Simulation summary

HSE06 gives AuSr2N in R-3m a calculated band gap of 1.23 eV.

r2SCAN+SOC gives ordered Bi2S2.5Te0.5 in C2/m a calculated band gap of 0.17 eV.

ωB97X predicts that AuRb2I in Fm-3m (with the lattice vectors of Cs2AuI) has a calculated band gap of 7.08 eV.

HSE06 gives Au2CaBaAs2 in C2/m a calculated band gap of 0.00 eV.

optB86b-vdW gives CaZn2Al2 in Fmmm a calculated band gap of 0.00 eV.

HSE06 gives ZnHOF in R3m (relaxed from R3m) a calculated band gap of 5.15 eV. Experiment gives ZnHOF (Pna21) an optical gap of 3.25 eV (298 K, indirect transition assumed in Tauc analysis, UV-Vis Tauc plot).

r2SCAN gives B2 cobalt aluminide (biaxially strained by +1% in the (111) plane) a calculated band gap of 0.00 eV. When unstrained CoAl (Pm-3m) is measured, the band gap is 0 eV (metallic, no gap).

AM05 predicts that CaPdBi2O6 in R3 has a calculated band gap of 1.02 eV.

LDA (VWN) gives Sc2ZrIn in P4/mmm a calculated band gap of 0.00 eV.

LDA predicts that AgTiBr6 in P-1 has a calculated band gap of 0.00 eV.

HSE06 gives 2-manganese tetraphosphide (biaxially strained by -1% in the (010) plane) a calculated band gap of 1.60 eV. As measured, unstrained MnP4 (monoclinic 8-layer (8L), C2/c) has a band gap of 0.28 eV (single crystal, thermal gap, twice the resistivity activation energy, resistivity vs temperature).

rSCAN predicts that LiSnNO in R3m (on the lattice of LiGeNO) has a calculated band gap of 1.98 eV.

HSE12s gives ZnCuZr2 in P4/mmm (with the lattice vectors of Zr2AuZn) a calculated band gap of 0.00 eV.

DD-r2SCANH gives Na4SiCN4 in C2/m a calculated band gap of 3.61 eV.

TASK gives Pt2CaBaO6 in Amm2 a calculated band gap of 1.40 eV.

HSE06 gives cesium hexachloroantimonate in R-3 a calculated band gap of 3.33 eV.

rVV10 gives Cu2SiCl6 in R3 a calculated band gap of 1.24 eV.

r2SCAN+SOC predicts that VMgGe in P4/nmm (under an applied pressure of 6 GPa) has a calculated band gap of 0.00 eV.

HSE06 gives ordered In0.5Al0.5N in R3m a calculated band gap of 1.67 eV. Experimentally, In0.5Al0.5N (alloy, wurtzite, P63mc) has an optical gap of 2.56 eV (film, sputtered on sapphire, degenerate n-type 10^20-10^21 cm-3, Burstein-Moss shifted).

HSE12 gives L12 Rh3Nb (+3% equibiaxial strain in (110), other strain components zero) a calculated band gap of 0.00 eV.

v2-sregTM gives LiPr2Se3H in Immm a calculated band gap of 0.00 eV.

LDA predicts that Be2Na2PAs in P-6m2 has a calculated band gap of 1.13 eV.

GW (G0W0@r2SCAN) gives ScYSrTe4 in P2/m (biaxially strained by +2.4% in the (001) plane) a calculated band gap of 1.87 eV.

HSE06 gives Ga3InAs3Sb in Pm a calculated band gap of 0.18 eV.

LDA predicts that PbSn2Pd6Ca3 in C2/m has a calculated band gap of 0.00 eV.

SCAN predicts that ScInAl2N4 in P-4m2 (+2.4% biaxial strain in the (001) plane, other dimensions held) has a calculated band gap of 2.17 eV.

HISS predicts that K3BO3 in P6_3/m (with the lattice vectors of Tl3BO3) has a calculated band gap of 3.04 eV.

HSE06 gives HfSi2GeO8 in Immm a calculated band gap of 4.50 eV.

MN15-L gives La4O4TeS in Cmmm (+1.6% equibiaxial strain in (100), other strain components zero) a calculated band gap of 2.58 eV.

HSE06 predicts that AlCsSe3 in Cc (biaxially strained by -0.8% in the (001) plane) has a calculated band gap of 2.83 eV.

LDA predicts that Pb5S2Te3 in C2/m has a calculated band gap of 0.52 eV.

DSH gives NaCsS in R-3m a calculated band gap of 4.27 eV.